Calculated properties

Calculations on LaCuAsO (P4/nmm) with r2SCAN yield a resistivity times mean free path along worst axis of 261 ×10⁻¹⁶ Ω m².
With r2SCAN, we obtain for ZrTi3N (Pm-3m) a volume of 15.2 Å³ per atom.
With r2SCAN, we obtain for CrAu3 (Pm-3m) (remark: metallic, and in good metals electrons carry most of the heat) a bulk over shear modulus of 5.17, a longitudinal sound speed of 3.34 km/s, a transverse sound speed of 1.31 km/s, a mean sound speed of 1.48 km/s, a Debye temperature of 171 K and a minimum lattice thermal conductivity of 0.50 W/(m K).
With r2SCAN+U, we obtain for TlCr(SO<sub>4</sub>)<sub>2</sub> (P-3) an energy above hull of 0.0 meV/atom, a density of 4.46 g/cm³ and a formation energy with spin-orbit coupling of -1.714 eV/atom.
With r2SCAN, we obtain for V4W3Rh (Pmmm) a unscreened plasma energy of free electrons of 4.96 eV, a least unscreened plasma energy over polarisations of 4.69 eV, a lowest plasmon of 12.03 eV, a plasmonic quality −ε1/ε2 at 633 nm of 0.28, a sunlight absorbed by an opaque piece of 34 % and a daylight through a 10 nm film of 17 %.
Calculations on IrPdAl2 (P4/mmm) with r2SCAN yield a mean Bader basin volume (Ir) of 25.2 Å³, a mean Bader basin volume (Pd) of 20.0 Å³ and a mean Bader basin volume (Al) of 5.0 Å³.
With r2SCAN, we obtain for LaNiRhGa (R3m) a mean Bader basin volume (La) of 22.6 Å³, a mean Bader basin volume (Ni) of 16.1 Å³, a mean Bader basin volume (Rh) of 21.4 Å³ and a mean Bader basin volume (Ga) of 16.6 Å³.
With r2SCAN, we obtain for Li<sub>4</sub>CaBi<sub>2</sub> (R-3m) a quadrupole coupling size (Bi) of 73.6 MHz and a highest NQR line (Bi) of 12.3 MHz.
Calculations on Ca<sub>2</sub>InBi<sub>2</sub> (P6<sub>3</sub>/mmc) with r2SCAN+rVV10 yield a states at the Fermi level per eV per atom of its element (Ca 3d) of 0.22, a states at the Fermi level per eV per atom of its element (In 5s) of 0.26, a states at the Fermi level per eV per atom of its element (In 5p) of 0.26, a states at the Fermi level per eV per atom of its element (Bi 6s) of 0.043 and a states at the Fermi level per eV per atom of its element (Bi 6p) of 0.51.
With r2SCAN+rVV10, we obtain for SbAs (R3m) an elastic constant (C11) of 117 GPa, an elastic constant (C12) of 34.7 GPa, an elastic constant (C13) of 27.2 GPa, an elastic constant (C33) of 41.3 GPa, an elastic constant (C44) of 38.5 GPa and an elastic constant (C14) of -23.1 GPa.
Calculations on Cu<sub>3</sub>Se<sub>8</sub> (R-3) with r2SCAN yield a reflectance (450 nm) of 37 %, a reflectance (550 nm) of 26 %, a reflectance (633 nm) of 21 % and a reflectance (650 nm) of 23 %.
With r2SCAN, we obtain for BaSr<sub>3</sub>Mg<sub>8</sub> (P3m1) an electrons per atom (filled shells, Ba 5p) of 6.0 and a band centre from the Fermi level (filled shells, Ba 5p) of -14.09 eV.
With r2SCAN+rVV10, we obtain for Sr<sub>12</sub>RhBi<sub>6</sub> (R-3) a volume of 42.6 Å³ per atom.
Calculations on KTl<sub>3</sub>(SeO<sub>3</sub>)<sub>2</sub> (P-3m1) with r2SCAN yield a nearest neighbours (Se–O) of 1.70 Å, a nearest neighbours (K–O) of 2.61 Å and a nearest neighbours (Tl–O) of 2.89 Å.
Calculations on C<sub>3</sub>H<sub>6</sub>O<sub>2</sub> (P2<sub>1</sub>/c) with r2SCAN+rVV10 yield an elastic constant (C44) of 5.6 GPa, an elastic constant (C55) of 6.8 GPa, an elastic constant (C66) of 2.9 GPa, an elastic constant (C15) of 1.9 GPa, an elastic constant (C25) of 0.2 GPa and an elastic constant (C35) of 4.9 GPa.
Calculations on Sc<sub>4</sub>NiRh<sub>2</sub> (R-3m) with r2SCAN yield a mean Bader charge (Sc) of 1.47 e, a mean Bader charge (Ni) of -1.19 e and a mean Bader charge (Rh) of -2.35 e.
With r2SCAN, we obtain for Sc8CuTe3 (Pm) a volume of 23.1 Å³ per atom.
Calculations on MgAgGa<sub>3</sub> (P2<sub>1</sub>/m) with r2SCAN yield a resistivity times mean free path along worst axis of 16.3 ×10⁻¹⁶ Ω m².
Calculations on K<sub>2</sub>Na<sub>2</sub>IrO<sub>4</sub> (P2<sub>1</sub>/c) with r2SCAN yield a bulk modulus of 51 GPa.
Calculations on LiFePtO4 (Imma) with r2SCAN+U shifted to the HSE06 gap yield a refractive index at 589 nm (along a) of 2.28, a refractive index at 589 nm (along b) of 2.40 and a refractive index at 589 nm (along c) of 2.31.
With r2SCAN+rVV10, we obtain for ZnSb<sub>2</sub> (P4<sub>3</sub>2<sub>1</sub>2) a mean Bader basin volume (Zn) of 19.6 Å³ and a mean Bader basin volume (Sb) of 36.2 Å³.
Calculations on TiCuSi2 (P4/nmm) with r2SCAN yield a formation energy of -0.43 eV per atom.
Calculations on U4PdGa12 (Im-3m) with r2SCAN yield a sizes of spin moments (with spin-orbit coupling, U) of 2.17 μB.
With r2SCAN, we obtain for Ti<sub>2</sub>FeNiPd<sub>2</sub>Al<sub>2</sub> (P-4m2) a states at the Fermi level per eV per atom of its element (Ti 3d) of 0.86, a states at the Fermi level per eV per atom of its element (Fe 3d) of 0.48, a states at the Fermi level per eV per atom of its element (Ni 3d) of 0.61, a states at the Fermi level per eV per atom of its element (Pd 4d) of 0.29 and a states at the Fermi level per eV per atom of its element (Al 3p) of 0.29.
With r2SCAN+rVV10, we obtain for Na(CH4ON2)Cl·H2O (C2) a mean Bader charge (Na) of 0.89 e, a mean Bader charge (C) of 2.04 e, a mean Bader charge (O) of -1.30 e, a mean Bader charge (N) of -1.32 e, a mean Bader charge (H) of 0.51 e and a mean Bader charge (Cl) of -0.79 e.
With r2SCAN, we obtain for KPdRhF<sub>6</sub> (Imma) a mean Bader basin volume (K) of 24.5 Å³, a mean Bader basin volume (Pd) of 15.1 Å³, a mean Bader basin volume (Rh) of 12.2 Å³ and a mean Bader basin volume (F) of 15.0 Å³.
Calculations on Ca<sub>2</sub>Ag<sub>2</sub>Ga (Immm) with r2SCAN yield a formation energy of -0.38 eV per atom.
Calculations on CrCoNi<sub>6</sub> (Amm2) with r2SCAN yield a magnetisation of 0.27 T and a spin polarisation at Fermi level of -73 %.
Calculations on NaBa2ReN4 (P21/m) with r2SCAN yield a distance to the next valence band of 0.00 eV.
Calculations on Cs<sub>2</sub>AuPS<sub>4</sub> (Pbcm) with r2SCAN+rVV10 yield an electron mass (along c) of 0.32 m_e, an electron mass (along b) of 1.7 m_e and an electron mass (along a) of 2.4 m_e.
With r2SCAN, we obtain for Sc3Pd2Pt (P-3m1) a mean Bader basin volume (Sc) of 10.6 Å³, a mean Bader basin volume (Pd) of 23.8 Å³ and a mean Bader basin volume (Pt) of 27.4 Å³.
Calculations on Y<sub>6</sub>SiP<sub>2</sub>S<sub>3</sub> (C2/m) with r2SCAN yield an elastic constant (C46) of -9.1 GPa.